Ba2PbSrO4 in P4/mmm / SevenNet-l3i5 (machine-learned potential) / incompressibility: 74 GPa